Computed values

According to LDA, GaAl5P6 (#8) (+2% biaxial strain in the (100) plane) has a mean electron mass of 0.35 m_e. According to SCAN, CaZn2P2 (#164) (-2% biaxial strain in the (0001) plane) has a mean electron mass of 0.34 m_e. At the GGA-PBE level, thortveitite-type In2Si2O7 (-1% biaxial strain in the (001) plane) shows a mean electron mass of 0.34 m_e. According to RPBE, Na3Li3Sb2 (#156) (on the lattice of Na3Li3As2) has a mean electron mass of 0.33 m_e. At the LDA level, a 2D slab of Ge4SSeTe2 (remark: doubtful) shows a mean electron mass of 0.19 m_e. According to GGA-PBE, InGa2AlO6 (#8) (+2.25% shear strain between [001] and [010]) has a mean electron mass of 0.25 m_e. At the LDA level, KBiZr2O6 (#25) (remark: doubtful) shows a mean electron mass of 1.38 m_e. According to GGA-PBEsol, Hf2Pt2S7Se (#8) has a mean electron mass of 0.41 m_e.